DFT results

bare Cu(111) versus AlN(0001), with NH2 on three in four of the top Al atoms and NH3 on the rest, initial uptake of (cyclopentadienyl)trimethoxohafnium with no inhibitor, precursor at 10 Pa | transition-state theory on optB88-vdW//r2SCAN+rVV10 (no better than guessing on published processes) (remark: r2SCAN+rVV10 missed its lab check on sticking probabilities; first steps on ideal surfaces, not a film's selectivity; the limits are for a further step that takes 1 s or no time; this approach missed its lab check on selectivity; uptake on AlN may be too low) | lower limit of log10 of the uptake-rate ratio Cu(111)/AlN at 150 °C: 9.1 | lower limit of log10 of the uptake-rate ratio Cu(111)/AlN at 350 °C: 5.5